Simulation summary

At the hybrid DFT (HSE06) level, Rh5Sn3 (space group Cmmm) shows a calculated band-gap energy of 0.00 eV.